Formula  Case  Theory  Remark  Surface stress component parallel to the 7.19 Å lattice vector (positive = tensile) [N/m]  Surface stress τ transverse to the 7.19 Å unit-cell edge (τ > 0 tensile) [N/m]  Absolute off-diagonal component of the surface stress tensor, with one axis along the 7.19 Å cell edge [N/m]
vacuum-separated ZrO2 (101) slab containing 5 cation planes and constructed from the tetragonal structure (space group P42/nmc)  indexing cell 3.6 Å × 3.6 Å × 5.2 Å, H2O uptake of 3 per 45 Å² per side  r²SCAN+rVV10  not checked against measurements  0.29  2.11  0.46